Calculated properties

Within Boltzmann transport with scattering in proportion to the density of states (r2SCAN's bands fitted to HSE06's, with spin-orbit coupling), Ag2MgGeTe4 (space group I-42m) (temperature: 900, bands: hse06) is found to have a S (undoped, T = 900 K, τ⁻¹ ∝ DOS) of -321 μV K⁻¹.
Within Boltzmann transport with scattering in proportion to the density of states (r2SCAN's bands fitted to HSE06's, with spin-orbit coupling), BiGeTe3 (space group Cmc2_1) (temperature: 900, bands: hse06) is found to have a S (undoped, T = 900 K, τ⁻¹ ∝ DOS) of -138 μV K⁻¹.